Simulation summary

r²SCAN gives hexagonal LiBH<sub>4</sub> (remark: has imaginary modes) an ε<sub>inf</sub> of 2.36, an optical refractive index of 1.54, a linear birefringence of 0.033, a sub-gap reflectivity R of 0.045, a high-frequency polarizability α<sub>∞</sub> of 4.08 Å³ per formula unit and a highest polar LO phonon frequency of 2562 1/cm.

HSE06 predicts that monoclinic Sr<sub>3</sub>Ga<sub>2</sub>S<sub>6</sub> in #15 has an ε<sub>inf</sub> of 4.55, an optical refractive index of 2.13, a linear birefringence of 0.071, a sub-gap reflectivity R of 0.131 and a high-frequency polarizability α<sub>∞</sub> of 35.2 Å³ per formula unit.

r²SCAN gives CaSeO4 in Cmce an ε<sub>inf</sub> of 2.84, an ionic dielectric constant of 4.45, an optical refractive index of 1.68, a linear birefringence of 0.079, a sub-gap reflectivity R of 0.065 and a high-frequency polarizability α<sub>∞</sub> of 7.51 Å³ per formula unit.

HSE06 predicts that Cd2B2O5 in P-1 has an ε<sub>inf</sub> of 3.09, an optical refractive index of 1.76, a linear birefringence of 0.100, a sub-gap reflectivity R of 0.075 and a high-frequency polarizability α<sub>∞</sub> of 10.3 Å³ per formula unit.

r2SCAN and r2SCAN+rVV10 predicts that orthorhombic Sb<sub>2</sub>TeS<sub>5</sub> in #63 (remark: has imaginary modes) has an ε<sub>inf</sub> of 16.1, an optical refractive index of 4.02, a linear birefringence of 3.033, a sub-gap reflectivity R of 0.362, a high-frequency polarizability α<sub>∞</sub> of 47.6 Å³ per formula unit and a highest polar LO phonon frequency of 374 1/cm.

HSE06 predicts that Rb2Pd3Se4 in Fddd has an ε<sub>inf</sub> of 6.63, an optical refractive index of 2.57, a linear birefringence of 0.383, a sub-gap reflectivity R of 0.194 and a high-frequency polarizability α<sub>∞</sub> of 36.7 Å³ per formula unit.

HSE06 gives rhombohedral LaLuO<sub>3</sub> in #167 an ε<sub>inf</sub> of 4.10, an optical refractive index of 2.03, a linear birefringence of 0.108, a sub-gap reflectivity R of 0.115 and a high-frequency polarizability α<sub>∞</sub> of 8.94 Å³ per formula unit.

r2SCAN+U and HSE06 predicts that orthorhombic Co<sub>2</sub>AlO<sub>4</sub> in #74 has an ε<sub>inf</sub> of 4.53, an ionic dielectric constant of 4.31, an optical refractive index of 2.13, a linear birefringence of 0.101, a sub-gap reflectivity R of 0.130 and a high-frequency polarizability α<sub>∞</sub> of 8.56 Å³ per formula unit.